H-terminated Si(111) (one H per surface Si atom), etch step (*Si)3Si• + CHF3(g) → (*Si)3SiF + CHF2(g) (the dangling bond taking F from CHF3), simulation box with 1.15 nm² in-plane area by r2SCAN+rVV10 → change in the cell's outward dipole (at the transition state, from the surface before the step) 0.21 e Å, Hirshfeld charge of the reacting Si atom (at the transition state) 0.07 e, Hirshfeld charge of the reacting C atom (at the transition state) 0.23 e, Hirshfeld charge of the reacting F atom (at the transition state) -0.16 e, change in the cell's outward dipole (after the step, with any gaseous product gone, from the surface before the step) -0.13 e Å